DFT results

ZrCoGe2 (Pmc21); PET-OMat-S (machine-learned potential); E$_{form}$ -0.3 eV atom⁻¹
BaSrRuTiO$_{6}$ (No. 129); LDA (remark: doubtful: it includes the strain energy of another functional's geometry); E$_{form}$ -2.9 eV atom⁻¹